Computed values

According to LDA, rhombohedral Hg2SnPb2S5 [R3m] has an E_form of -0.49 eV atom⁻¹.

According to GGA-PBEsol, cubic Al2LuLaO6 [Fm-3m] has a bulk elastic modulus of 214 GPa.

At the PBE+D3(BJ) level, monoclinic Zn2SO4 [P2/c] (-0.75% biaxial strain in the (001) plane) shows a reciprocal of the direction-averaged inverse hole effective mass of 0.668 m0, an E(ε) − E(0) of 0.384 meV atom⁻¹ and a mean in-plane stress σ∥ (positive = tensile) of -0.588 GPa.

According to HSE06@PBE, cubic Sn2LaNaO6 [Fm-3m] (at 5 GPa) has a computed electronic band gap of 3.86 eV.

According to LDA, tetragonal MgKSb [P4/nmm] (-1.5% biaxial strain in the (001) plane) has a static relative permittivity of 11.9.

According to PET-MAD-S 1.6 (machine-learned potential), monoclinic Al4RuOs [C2/m] (+2.4% shear strain between [010] and [100]) has an E(ε) − E(0) of 3.871 meV atom⁻¹ and a τ_shear of 3.819 GPa.

According to PW91, tetragonal ordered Hf0.25Zr0.75O2 [P-4m2] has a computed electronic band gap of 4.14 eV.

According to PET-OMat-S (machine-learned potential), CrNbC2 [P-6m2] has an E_form of -0.03 eV atom⁻¹.